Computed values

Compound, Case, Theory, Remark, Isotropic hfcc a(³¹P) [MHz], Dipolar ³¹P hyperfine coupling T (A∥ = A_iso + 2T) [MHz]
GaP, "P vacancy next to a Ga vacancy, charge +2, spin 1, about Cs symmetry, nucleus: P with 3 Ga at 2.35 to 2.36 Å, 3.67 Å from the atom with the most spin, mean of 2 alike", PBEsol on HSE06 geometries, the isotropic part lacks core polarization; in a test radical the isotropic part was over 25% off the all-electron value, 195, 52.8
InP, "P vacancy next to an In vacancy, charge -1, spin 1/2, about C3v symmetry, nucleus: P with 3 In at 2.51 to 2.53 Å, 4.83 Å from the atom with the most spin, mean of 3 alike", HSE06 hybrid DFT, this charge is never the stable one; the isotropic part lacks core polarization, 2.33, 0.76